LaY3Al4O12 [Im-3m, No. 229]
functional: PBE
remark: doubtful: the cell and its end members may not have kept one structure
energy of mixing from LaAlO3 and YAlO3 in the Pm-3m structure: 3.128 meV/atom

LaYAl2O6 [P4/mmm, No. 123]
functional: r2SCAN
remark: doubtful: it includes the strain energy of another functional's geometry
energy of mixing from LaAlO3 and YAlO3 in the Pm-3m structure: 5.333 meV/atom